{"compound": "Ta", "system": "(110) surface slab, thickness ≈ 14 Å", "method": "DFT (PBEsol)", "lattice constant a [Å]": 3.281, "lattice constant b [Å]": 4.640, "mean distance to the nearest neighbour [Å]": 2.794, "height between the outermost atoms [Å]": 11.43}
{"compound": "2H-WSe2", "system": "P_Se defect, substitution level 1/16", "method": "PBE+D3(BJ)", "lattice constant a [Å]": 3.281, "lattice constant c [Å]": 12.58, "mean distance from the doped site to its 3 nearest neighbours [Å]": 2.412, "change in volume per atom [%]": -1.295}